Simulation summary

crystal & space group & method & result \\
\hline
PtP2O7 & P-1 & r2SCAN & elastic stiffness constant C$_{24}$ -1.9 GPa; elastic stiffness constant C$_{25}$ 24.2 GPa; elastic stiffness constant C$_{26}$ -23.7 GPa; elastic stiffness constant C$_{34}$ 2.8 GPa; elastic stiffness constant C$_{35}$ -4.4 GPa; elastic stiffness constant C$_{36}$ -30.1 GPa \\
ZrRhPdIn & F-43m, #216 & r2SCAN & elastic stiffness constant C$_{11}$ 186 GPa; elastic stiffness constant C$_{12}$ 156 GPa; elastic stiffness constant C$_{44}$ 66.3 GPa \\
CrSiF$_{6}$ & P-1, #2 & r²SCAN+U & elastic stiffness constant C$_{11}$ 65.3 GPa; elastic stiffness constant C$_{12}$ -4.0 GPa; elastic stiffness constant C$_{13}$ 26.6 GPa; elastic stiffness constant C$_{22}$ 50.8 GPa; elastic stiffness constant C$_{23}$ 27.5 GPa; elastic stiffness constant C$_{33}$ 90.9 GPa \\
Zr$_{2}$GaSn & P2$_{1}$/m, #11 & r2SCAN & elastic stiffness constant C$_{11}$ 224 GPa; elastic stiffness constant C$_{12}$ 57.3 GPa; elastic stiffness constant C$_{13}$ 77.7 GPa; elastic stiffness constant C$_{22}$ 197 GPa; elastic stiffness constant C$_{23}$ 86.2 GPa; elastic stiffness constant C$_{33}$ 160 GPa \\
Y$_{4}$SnN$_{3}$ & P6$_{3}$/mmc, #194 & r2SCAN & elastic stiffness constant C$_{11}$ 244 GPa; elastic stiffness constant C$_{12}$ 68.6 GPa; elastic stiffness constant C$_{13}$ 66.6 GPa; elastic stiffness constant C$_{33}$ 243 GPa; elastic stiffness constant C$_{44}$ 82.5 GPa \\
scheelite-type NdAsO$_{4}$ & - & r2SCAN & elastic stiffness constant C$_{11}$ 241 GPa; elastic stiffness constant C$_{12}$ 125 GPa; elastic stiffness constant C$_{13}$ 102 GPa; elastic stiffness constant C$_{33}$ 211 GPa; elastic stiffness constant C$_{44}$ 65.9 GPa; elastic stiffness constant C$_{66}$ 83.1 GPa \\
Tm(HCO$_{2}$)$_{3}$ & R3m, #160 & r2SCAN & elastic stiffness constant C$_{11}$ 165 GPa; elastic stiffness constant C$_{12}$ 88.7 GPa; elastic stiffness constant C$_{13}$ 58.7 GPa; elastic stiffness constant C$_{33}$ 151 GPa; elastic stiffness constant C$_{44}$ 39.9 GPa; elastic stiffness constant C$_{14}$ -7.5 GPa \\
La$_{2}$CoO$_{5}$ & P1, #1 & r²SCAN+U & elastic stiffness constant C$_{44}$ 47.2 GPa; elastic stiffness constant C$_{55}$ 46.6 GPa; elastic stiffness constant C$_{66}$ 43.8 GPa; elastic stiffness constant C$_{14}$ 0.5 GPa; elastic stiffness constant C$_{15}$ 3.5 GPa; elastic stiffness constant C$_{16}$ 3.1 GPa \\